First-principles data

ZnInGaO4 (space group R3m), Mg on Zn's site, ordered model, neutral; PBEsol; distance between Mg and its 3 nearest O neighbours 2.00 angstrom; force constant k of the Mg–O stretch (3 nearest O atoms) 5.1 eV/Å²; 4th shortest Mg–O interatomic distance 2.00 angstrom; bond-stretching force constant k between Mg and its 4th closest O atom 4.6 eV/Å²; 5th shortest Mg–O interatomic distance 2.35 angstrom; bond-stretching force constant k between Mg and its 5th closest O atom -0.9 eV/Å²